Computed values

Calculations on the Y-Hf compound YHf3 (space group Pm-3m) with r²SCAN yield a B0 of 78 GPa.

Calculations on Cr2 O7 Si2 (space group C2/m) with r²SCAN yield a B0 of 195 GPa.

Calculations on Ag3TaS4 (space group P-43m) with r²SCAN yield a B0 of 24 GPa.

Calculations on magnesium scandium zirconium oxide (MgSc2Zr4O12) (space group P-1) with r²SCAN yield a B0 of 191 GPa.

Calculations on CaMn(C3H2O4)2·4H2O (space group C2/c) with r2SCAN+U+rVV10 yield a B0 of 33 GPa.

With r²SCAN, we obtain for the Ti-Ta-Nb compound TiTa4Nb4 (space group I4/mmm) a B0 of 176 GPa.

Calculations on manganese scandium oxide (MnSc2O4) (space group Fd-3m) with r2SCAN+U yield a B0 of 157 GPa.

With r²SCAN, we obtain for holmium palladium silver arsenide (Ho4Pd3AgAs4) (space group Pm) a B0 of 107 GPa.

With r2SCAN+rVV10, we obtain for lithium silver gallium sulfide (LiAgGa2S4) (space group I-4) a B0 of 59 GPa.

With r²SCAN, we obtain for the Nd-Ni-Al compound NdNi2Al5 (space group Immm) a B0 of 106 GPa.

With r2SCAN+U, we obtain for B2 Ge1 Ni1 O6 (space group R-3) a B0 of 193 GPa.

With PBEsol, we obtain for Fe2P-type Pd2Ge a B0 of 179 GPa.

Calculations on the Pd-Hg compound Pd13Hg3 (space group Amm2) with r²SCAN yield a B0 of 161 GPa.

Calculations on ZrTiAs (space group I4/mmm) with r²SCAN yield a B0 of 145 GPa.

With r²SCAN, we obtain for the Nd-Lu-Ni compound NdLu2Ni9 (space group R-3m) a B0 of 150 GPa.

With r²SCAN, we obtain for Ca4Ga3Ge (space group Pmm2) a B0 of 43 GPa.

With r²SCAN, we obtain for the Sc-Cu compound ScCu3 (space group I4/mmm) a B0 of 120 GPa.

With r2SCAN+rVV10, we obtain for barium iron fluoride (BaFeF5) (space group P212121) a B0 of 55 GPa.

With r2SCAN+U, we obtain for manganese vanadium oxide (MnVO4) (space group C2/c) a B0 of 75 GPa.

With r²SCAN, we obtain for Ru5Rh4 (space group I4/mmm) a B0 of 310 GPa.

With r2SCAN+rVV10, we obtain for indium zirconium telluride (InZr2Te4) (space group P2/m) a B0 of 29 GPa.

Calculations on copper mercury telluride (Cu3HgTe2) (space group C2/m) with r2SCAN+rVV10 yield a B0 of 26 GPa.

Calculations on the Pd-Zn compound Pd2Zn5 (space group C2/c) with r²SCAN yield a B0 of 123 GPa.

With r²SCAN, we obtain for Sc2CuSe (space group Cmcm) a B0 of 90 GPa.